Calculated properties

amorphous-phase SiO2, reaction Si-O + HBr → Si-Br + H-O of one molecule with one Si-O bond, at one 1.62 Å bond picked for a low product, with the attacked Si bonded to 4 O, and the leaving O to 2 Si at an angle of 143° to the bond, at the transition state
functional: r²SCAN+rVV10
remark: a learned potential made the glass
Bader charge of the attacked Si: 3.17 e
Bader charge of the leaving O: -1.53 e
Bader charge of the molecule's Br: -0.63 e
Bader charge of the transferred H: 0.63 e